AlGaNP (space group R3m), Si substituting for P, 1 in 7 / GGA-PBEsol / unit-cell parameter a 3.476 Å / unit cell dimension c 17.72 Å / average of the 4 shortest interatomic distances from the doping site 2.337 Å / change in average atomic volume 0.087 %
ordered Cd0.4Zn0.6S (11-20) (space group R3m, no. 160), t_film = 7.8 Å / GGA-PBEsol / surface energy γ 0.40 J m-2
ordered ZnS0.5Se0.5 (space group P3m1, no. 156) / PET-OMAD-S (machine-learned potential) / formation energy per atom -0.74 eV atom⁻¹
TaSSe (space group P63mc, no. 186) / PBE+D3(BJ) / unit-cell parameter a 3.362 Å / unit cell dimension c 12.05 Å / mass per unit volume 8.223 g cm⁻³ / avg. NN distance r_NN 2.509 Å / average layer spacing d_avg 6.025 Å
zuktamrurite (FeP2) / r2SCAN+rVV10 (remark: doubtful: it includes the strain energy of another functional's geometry) / formation energy per atom -0.46 eV atom⁻¹ [lab value: formation enthalpy -42 kcal/mol (298 K)]
Co3NiSi8 (space group Pm-3m, no. 221), neutral Si-site vacancy, 24-atom supercell, referenced to the pure elements / PET-OMat-S (machine-learned potential) / E_f 2.09 eV
Ge3C (space group R3m, no. 160), neutral Ge-site vacancy (next to 1 C), 28 atoms per supercell / r²SCAN / largest displacement magnitude among host-lattice atoms 0.510 Å
HfSnO4 (space group Cmmm), (100) surface, 10.2 Å film / GGA-PBEsol / IP 7.29 eV
zinc-blende GaSb (space group F-43m), (110) surface, 6.5 Å film / LAK (remark: doubtful: the gap is so narrow that the bands may be crossed or inverted) / calculated lowest direct bandgap 0.646 eV [lab value: bulk GaSb (zinc-blende, F-43m): band gap 0.68 eV (direct)]
CdIn2, slab model of the (001) surface, film thickness ~8 Å, {111}-oriented with respect to the parent cubic axes / r²SCAN (remark: doubtful: the k-mesh, or the interpolation on it, may be too coarse) / electronic density of states near the Fermi level (within about 0.2 eV) 0.622 states/eV per atom
TaVO5 (010) (space group P21/m, no. 11), t_film = 3.7 Å / HSEsol / calculated band gap 3.42 eV
Fe3Al, slab model of the (110) surface, film thickness ~8 Å / GGA-PBEsol / net magnetic moment μ 1.67 μ_B/atom
PdPt3Si4 (space group Amm2, no. 38) / rSCAN / electronic density of states near the Fermi level (within about 0.4 eV) 0.156 states/eV per atom
fct PtFe (110), t_film = 5.7 Å / GGA-PBEsol / net magnetic moment μ 1.76 μ_B/atom
ordered Al0.25Ga0.75N (010) (space group Cm, no. 8), t_film = 4.8 Å / HSE06@PBE / CBM depth below vacuum 3.83 eV
inverse spinel MgGa2O4 (space group Imma, no. 74), neutral Ga-site vacancy (4-fold site), 28 atoms per supercell / GGA-PBE / net spin magnetic moment per cell 3 Bohr magnetons / maximum local spin moment 0.543 Bohr magnetons
RhCo (space group R-3m), (11-20) surface, 5.2 Å film / GGA-PBE / workfunction 4.51 eV
ordered CdSe0.75S0.25 (space group Cm, no. 8) / SCAN / V/N 27.7 Å3/atom
In2GeSiO7 (space group Cm, no. 8), neutral interstitial Cu, 33 atoms per supercell / GGA-PBE / largest displacement magnitude among host-lattice atoms 0.768 Å
TiSnSe4 (space group P3m1), neutral Se vacancy (site 2 of 4), 24-atom cell, from the pure elements / optB88-vdW (remark: doubtful: it includes the strain energy of another functional's geometry) / E_f 0.91 eV
TiMoC2 (11-20) (space group R-3m, no. 166), t_film = 9.1 Å / GGA-PBEsol / surface energy γ 3.22 J m-2
CSi3 (11-20) (space group R3m, no. 160), t_film = 6.8 Å / GGA-PBE / electronic density of states near the Fermi level (within about 0.2 eV) 0.320 states/eV per atom
TiNiSi4 (space group R-3m, no. 166) / GGA-PBEsol / unit-cell parameter a 3.641 Å / unit cell dimension c 22.65 Å / mass per unit volume 4.194 g cm⁻³ / avg. NN distance r_NN 2.353 Å / minimum interatomic distance 2.284 Å
ThWB4 (space group Cmmm), Fe substituting for W, 1 in 4 / r²SCAN / ΔE_sub 0.45 eV
fluorite-type CoSi2 (110) (space group Fm-3m, no. 225), t_film = 9.5 Å / GGA-PBE / electronic density of states near the Fermi level (within about 0.2 eV) 0.557 states/eV per atom
Hf4PtCd (space group C2/m) / r²SCAN / electronic density of states near the Fermi level (within about 0.2 eV) 0.546 states/eV per atom
hexagonal La2O3 (space group P-3m1), Sr substituting for La, 16.7% Sr / GGA-PBEsol / calculated electronic gap between occupied and empty levels 0.000 eV
ordered In0.5Ga0.5P0.5As0.5 (11-20) (space group P3m1, no. 156), t_film = 8.1 Å / r²SCAN / CBM depth below vacuum 3.72 eV
ordered Mg0.5Zn0.25Cd0.25WO4 (space group C2, no. 5) / GGA-PBEsol / effective mass of electrons 2.10 m0
Hf2N2S (space group P63/mmc, no. 194), F-on-S substitution, 1/6 substitution / GGA-PBEsol (remark: doubtful) / net spin magnetic moment per cell 0.178 Bohr magnetons / maximum local spin moment 0.022 Bohr magnetons
Zn3SeTe2 (11-20) (space group P3m1, no. 156), t_film = 6.3 Å / HSE06@PBE / CBM depth below vacuum 3.47 eV
PdNi5 (space group C2/m, no. 12) / MACE-MPA-0 (machine-learned potential) / V/N 11.8 Å3/atom